perovskite-phase KTaO₃, (111) film at 0% biaxial strain, space group Pm-3m, pseudocubic axes a ≤ b ≤ c by PBEsol on r2SCAN+rVV10 geometries (remark: not checked against measurements) → average potassium Born charge along a 1.15 e, mean potassium dynamical effective charge along the b axis 1.15 e, average dynamical effective charge of potassium in the c direction 1.15 e, average tantalum Born charge along a 8.75 e, mean tantalum dynamical effective charge along the b axis 8.75 e, average dynamical effective charge of tantalum in the c direction 8.75 e